GaVO4 [Cmcm], (110) surface, 13.8 Å film by r2SCAN => electron affinity χ 3.87 eV
ordered Zr₀.₂₅Ti₀.₇₅Ni₂ [Immm] by r2SCAN => mean atomic volume 12.7 Å^3/atom